First-principles data

| Formula | System | Theory | Remark | Segregation energy from the same sort of site in bulk Al3Sc (negative if bound) (most stable site) [eV] |
|---|---|---|---|---|
| Mo substituting for Al at the Σ5 (310)[001] symmetric tilt grain boundary in L12 Al3Sc | boundary loaded with 0.95 solute atoms per nm² | DFT-r2SCAN | not checked against measurements | -1.57 |